PBEsol on rescaled r²SCAN geometries run on titanium silicocarbide (Ti3SiC2) (P6_3/mmc), O_i center, O_C plus the kicked-out C atom, p_O2 = 1 bar, competing compounds not considered (remark: not checked against measurements; the lowest interstitial has a host atom off its site, which may take a high barrier to reach; beyond the dilute limit, so only a formal value) finished: log₁₀ c_eq (dissolved O atoms per host atom, T = 100 °C) = 30.9, log₁₀ c_eq (dissolved O atoms per host atom, T = 400 °C) = 15.1, log₁₀ c_eq (dissolved O atoms per host atom, T = 800 °C) = 7.8
r²SCAN+rVV10 on rescaled r²SCAN geometries run on zirconium diboride (ZrB2) (P6/mmm), O_i center, p(O2) = 1 bar, compound formation neglected (remark: not checked against measurements) finished: log₁₀ c_eq (dissolved O atoms per host atom, T = 100 °C) = -21.7, log₁₀ c_eq (dissolved O atoms per host atom, T = 400 °C) = -14.2, log₁₀ c_eq (dissolved O atoms per host atom, T = 800 °C) = -10.6
r2SCAN run on diniobium nitride (Nb2N) (P-31m), O_i center, p(O2) = 1 bar, compound formation neglected (remark: not checked against measurements; beyond the dilute limit, so only a formal value) finished: log₁₀ c_eq (dissolved O atoms per host atom, T = 100 °C) = 30.8, log₁₀ c_eq (dissolved O atoms per host atom, T = 400 °C) = 14.7, log₁₀ c_eq (dissolved O atoms per host atom, T = 800 °C) = 7.3
PBEsol on rescaled r²SCAN geometries run on tantalum disilicide (TaSi2) (P6_222), O_i center, p(H2O) = p(H2) = 1 bar, assuming no compound formation (remark: not checked against measurements) finished: log₁₀ c_eq (dissolved O atoms per host atom, T = 100 °C) = -34.2, log₁₀ c_eq (dissolved O atoms per host atom, T = 400 °C) = -19.8, log₁₀ c_eq (dissolved O atoms per host atom, T = 800 °C) = -13.0